First-principles data

Formula, Case, Theory, Remark, Electric quadrupole coupling constant C_Q of the ²H nucleus [MHz], EFG tensor asymmetry
amorphous InGaZnO4 of low density (4.75 g/cm³), H atom (neighbours Ga at 1.54 Å (which has 3 O); nearest O at 2.78 and 2.96 Å) at interstitial H (charge -1; as H on metal; nearest metals Ga at 1.5 Å and In at 3.3 Å), r2SCAN meta-GGA, "such values missed their lab check, which had only other elements; a learned potential made the glass; usually not the lowest form at this charge", 0.077, 0.03